DFT results

formula, symmetry, theory, 450 nm reflectance [%], 550 nm reflectance [%], 633 nm reflectance [%], 650 nm reflectance [%]
Sr₂Ni₃, "Cmce, No. 64", r²SCAN, 51, 53, 55, 55
ErNiGa, "Pnma, No. 62", r²SCAN, 47, 54, 57, 57
YPtAl₄Ge₂, "R3̄m, No. 166", r²SCAN, 51, 52, 51, 51
Ba₂MgZn₃Si₄, "P4̄m2, No. 115", r²SCAN, 53, 47, 45, 45
La₃Ni₄Ga₇, "C2/m, No. 12", r²SCAN, 53, 56, 61, 61
HfTi₆Mn₂, "C2/m, No. 12", r²SCAN, 59, 56, 55, 55
BaRhAl6, P4/mmm, r²SCAN, 51, 48, 51, 53
Y₄Rh₃Zn, "Pmmm, No. 47", r²SCAN, 37, 46, 59, 60
Mg₈Ag₆Al, "R3̄, No. 148", r²SCAN, 62, 65, 71, 73
LiBaPd₂Ge₂, "P3̄m1, No. 164", r²SCAN, 44, 62, 53, 53
La₄Pd₁₂As, "Im3̄m, No. 229", r²SCAN, 48, 43, 44, 43
Y₃Sc₂Mg, "P4/mmm, No. 123", r²SCAN, 52, 50, 46, 47
SrLa2Mg, Immm, r²SCAN, 56, 64, 66, 66
Hf₃Co₂Ru, "P4/mmm, No. 123", r²SCAN, 50, 45, 45, 46
Sc₄CON₂, "I4/mmm, No. 139", r²SCAN, 32, 30, 30, 30
Sr3Pt4Ga4, Immm, r²SCAN, 49, 58, 58, 57
FeB-type titanium monosilicide, "Pnma, No. 62", r²SCAN, 45, 49, 52, 52
Y₅IrAu₄, "P4/mmm, No. 123", r²SCAN, 31, 37, 48, 53
Co₂AuZn₃, "Cmmm, No. 65", r²SCAN, 53, 54, 52, 51
Ca2RhSi2, C2/m, r²SCAN, 43, 45, 45, 45
Co3FeN4, I-42m, r²SCAN, 62, 66, 67, 67
CaRh₆In₅, "Cmmm, No. 65", r²SCAN, 47, 51, 52, 52
SrPd₂GeSb, "P4/nmm, No. 129", r²SCAN, 34, 63, 66, 66
NbPdAs2, Pnma, r²SCAN, 47, 48, 50, 51